| Formula | Space group | System | Theory | Remark | e²qQ/h of ⁷³Ge [MHz] | Quadrupolar asymmetry parameter ηQ | Spin density integrated over the atom's Voronoi cell [electrons] | Atomic s spin population ρs (PAW sphere) [electrons] | Atomic p spin population ρp (PAW sphere) [electrons] | Integrated d spin density inside the atomic PAW sphere [electrons] |
|---|---|---|---|---|---|---|---|---|---|---|
| alpha-quartz GeO2 | P3121, No. 152 | complex of Al substituting for Ge and Si substituting for Ge, charge 0, spin 1/2, about C1 symmetry, nucleus: Ge with 4 O at 1.72 to 1.75 Å, 3.96 Å from the atom with the most spin | HSE06 | HSE06, which gave the structure, may spread the hole too far | 17.5 | 0.56 | -0.001 | -0.001 | -0.001 | 0.001 |